{"formula": "orthorhombic LiPd8Sb2", "sg": "Immm", "xc": "DFT-r2SCAN", "modulus of elasticity in shear [GPa]": 40, "elastic modulus [GPa]": 109}
{"formula": "tetragonal SrAg2Bi2 (001) surface", "sg": "P4/nmm", "xc": "DFT-r2SCAN", "E_vac − E_F [eV]": 4.55}
{"formula": "Sc2Ti2O7", "sg": "C2/m", "xc": "an optimally tuned hybrid (PBE-based)", "excess of the minimum direct energy gap over E_g as predicted by the optimally tuned hybrid [eV]": 0.16, "tuned fraction of short-range exact exchange [%]": 25.0, "second central moment of the Wannier function used in the tuning procedure [Å²]": 1.06}
{"formula": "rhombohedral LiLa3Ir8", "sg": "R3m", "xc": "DFT-r2SCAN", "formation energy from the elements [eV/atom]": -0.61}
{"formula": "tetragonal LaPt2B2C", "sg": "I4/mmm", "xc": "r2SCAN+rVV10", "crystallographic density D_x [g/cm3]": 11.62, "energy above the lowest-energy combination of other phases [meV atom⁻¹]": 12, "atomization energy per atom [eV/atom]": 6.85, "DOS at E_F [per eV per atom]": 0.33}
{"formula": "monoclinic VB3", "sg": "C2/m", "xc": "DFT-r2SCAN", "r2SCAN logarithmically averaged phonon energy ħω_log [meV]": 54.1, "electron–phonon coupling constant times mean square phonon energy in r2SCAN [meV²]": 880}
{"formula": "orthorhombic TbFe4Si2", "sg": "Pnnm", "xc": "DFT-r2SCAN", "bulk modulus B_0 [GPa]": 134}
{"formula": "cubic La3GdO", "sg": "Pm-3m", "xc": "DFT-r2SCAN", "volume per atom [A^3/atom]": 28.2}
{"formula": "trigonal CaCoIO6", "sg": "P312", "xc": "DFT-r2SCAN", "net spin moment [μB per atom]": 0.00}
{"formula": "tetragonal BaCdSbF", "sg": "P4/nmm", "xc": "r2SCAN+rVV10", "lattice thermal conductivity κ_a at 300 K from r2SCAN BTE calculations [W m⁻¹ K⁻¹]": 2.87, "lattice contribution to the thermal conductivity along b at 300 K (Boltzmann transport, r2SCAN meta-GGA) [W m⁻¹ K⁻¹]": 2.87, "κ_ph ∥ c (300 K, BTE, r2SCAN) [W m⁻¹ K⁻¹]": 1.77, "phonon mean free path at 50% cumulative lattice thermal conductivity at 300 K (BTE, r2SCAN) [nm]": 31.7, "mean κ_lat at 300 K with no phonon–isotope scattering (r2SCAN phonon BTE) [W m⁻¹ K⁻¹]": 2.51, "proportion of heat-carrying phonon scattering due to four-phonon interactions in an r2SCAN BTE calculation at 300 K [%]": 8.7}
{"formula": "Ti2CS", "sg": "P63/mmc", "xc": "DFT-r2SCAN", "mean imaginary relative permittivity ε″ due to interband transitions in the 800–2500 nm range": 36.9, "spectrally averaged (700–1350 nm) volume-normalised absorption of a small nanosphere in water [μm² per μm³]": 6.4, "spectrally averaged (400–700 nm) volume-normalised absorption of a small nanosphere in water [μm² per μm³]": 18.8}
{"formula": "rhombohedral MgSnO3", "sg": "R3c", "xc": "DFT-r2SCAN", "ε_s": 10.6, "experimental value": "MgSnO3 (phase not stated): static permittivity 33 (ceramic, 293 K, at 1 MHz)"}
{"formula": "Ba4PdO6", "sg": "R-3c", "case": "(12-32) surface", "xc": "DFT-r2SCAN", "surface formation energy [J/m^2]": 0.83}
{"formula": "PdTeI2", "sg": "P-1", "xc": "r2SCAN+rVV10", "volume per atom [A^3/atom]": 31.3}
{"formula": "BaGaBi2", "sg": "I4/mmm", "xc": "DFT-r2SCAN", "volume per atom [A^3/atom]": 33.8}
{"formula": "tetragonal Nb5Si3", "sg": "I4/mcm", "xc": "DFT-r2SCAN", "crystallographic density D_x [g/cm3]": 7.07, "energy above the lowest-energy combination of other phases [meV atom⁻¹]": -61, "atomization energy per atom [eV/atom]": 6.51, "DOS at E_F [per eV per atom]": 0.37, "experimental value": "density 7.16 g/cm³"}
{"formula": "rhombohedral Sb3SiSe6 (11-23) surface", "sg": "R3", "xc": "r2SCAN+rVV10", "surface formation energy [J/m^2]": 0.18}
{"formula": "tetragonal PtS", "xc": "DFT-r2SCAN", "lattice contribution to the thermal conductivity at 300 K, maximized over direction (Boltzmann equation, r2SCAN functional) [W m⁻¹ K⁻¹]": 75.92}
{"formula": "Sm3Co2Ge4", "sg": "C2/m", "xc": "DFT-r2SCAN", "remark": "4f moments left out", "net spin moment [μB per atom]": 0.00}
{"formula": "MnCo5Ga6", "sg": "Immm", "xc": "DFT-r2SCAN", "net spin moment [μB per atom]": 0.00}
{"formula": "Cu3Au-type Zr3In", "xc": "anisotropic Eliashberg theory in r2SCAN", "anisotropic Migdal–Eliashberg critical temperature T_c calculated with r²SCAN [K]": 0.5}
{"formula": "NaNbS2", "sg": "P63/mmc", "xc": "r2SCAN+rVV10", "crystallographic density D_x [g/cm3]": 4.23, "energy above the lowest-energy combination of other phases [meV atom⁻¹]": -61, "atomization energy per atom [eV/atom]": 4.96}
{"formula": "hexagonal Ba2Zn2Sb2O", "sg": "P6_3/mmc", "xc": "DFT-HSE06", "calculated E_gap [eV]": 1.08}
{"formula": "monoclinic Sr3Ge2P4", "sg": "P2_1/c", "xc": "phonons at Γ and the response to a field (r2SCAN+rVV10)", "total (electronic + ionic) dielectric constant passed to AMSET": 15.2, "effective polar phonon energy [meV]": 31}
{"formula": "tetragonal Cu2BeSiTe4", "sg": "I-4", "xc": "r2SCAN+rVV10", "volume per atom [A^3/atom]": 24.8}
{"formula": "PbSb2Te4", "sg": "R-3m", "xc": "r2SCAN+rVV10", "lattice contribution to the thermal conductivity at 300 K, maximized over direction (Boltzmann equation, r2SCAN functional) [W m⁻¹ K⁻¹]": 1.32}
{"formula": "Ti2ZnN", "sg": "P63/mmc", "xc": "DFT-r2SCAN", "electrical resistivity due to phonon scattering at 300 K in the direction of highest conductivity (r²SCAN plus any spin-orbit coupling correction) [μΩ cm]": 28.37}
{"formula": "orthorhombic Sb3AsS6", "sg": "Pmc2_1", "xc": "G0W0@r2SCAN (with r2SCAN's spin-orbit coupling added)", "calculated lowest direct energy gap at the G0W0 level including spin–orbit interaction [eV]": 1.51, "calculated energy difference between the lowest direct and fundamental quasiparticle gaps (G₀W₀ including spin–orbit coupling) [eV]": 0.03}
{"formula": "Y2Ni2Ga", "sg": "Immm", "case": "(011) surface, no spin", "xc": "DFT-r2SCAN", "surface formation energy [J/m^2]": 1.36}
{"formula": "tetragonal NaErMo2O8", "sg": "I-4", "xc": "r2SCANh", "ε_s": 12.1}
{"formula": "HfTiIr", "sg": "Imma", "xc": "DFT-r2SCAN", "volume per atom [A^3/atom]": 17.2}
{"formula": "HoSc4Mg5", "sg": "P4/mmm", "xc": "DFT-r2SCAN", "modulus of elasticity in shear [GPa]": 30, "elastic modulus [GPa]": 74}